Calculated properties

Calculations on Ca4DyO5 [R-3m] with DFT-r2SCAN yield a shear modulus of 86 GPa and a Young's modulus of 211 GPa.
With DFT-r2SCAN, we obtain for Au₉Pd₃La [C2/m, no. 12] a shear modulus of 31 GPa and a Young's modulus of 86 GPa.
With DFT-r2SCAN, we obtain for Pd₆CeO₈ [Immm, no. 71] a shear modulus of 45 GPa and a Young's modulus of 124 GPa.
With r2SCAN+D4, we obtain for Si₃C₂S₂ [P4₂/nmc, no. 137] a shear modulus of 47 GPa and a Young's modulus of 114 GPa.
Calculations on Sn₂Co₄MnSc [I4₁/amd, no. 141] with DFT-PBEsol yield a shear modulus of 84 GPa and a Young's modulus of 216 GPa.
Calculations on Sn₃Ti₅O [P6₃/mcm, no. 193] with r2SCAN+rVV10 yield a shear modulus of 73 GPa and a Young's modulus of 185 GPa.
Calculations on LiAl [Pmma] with DFT-r2SCAN yield a shear modulus of 41 GPa and a Young's modulus of 92 GPa.
With DFT (LDA), we obtain for AlGaBaNa₂O₂N₂ [P2/m, no. 10] a shear modulus of 56 GPa and a Young's modulus of 142 GPa.
Calculations on GaIn₈Ag₃ [Pm3̄m, no. 221] with DFT-r2SCAN yield a shear modulus of 15 GPa and a Young's modulus of 40 GPa.
With DFT-r2SCAN, we obtain for W₂Ta [P3̄c1, no. 165] a shear modulus of 105 GPa and a Young's modulus of 278 GPa.
Calculations on Hf3Al2Ge2 [Immm] with DFT-PBEsol yield a shear modulus of 69 GPa and a Young's modulus of 175 GPa.
Calculations on TaScO₄ [P4̄2₁m, no. 113] with DFT-r2SCAN yield a shear modulus of 106 GPa and a Young's modulus of 272 GPa.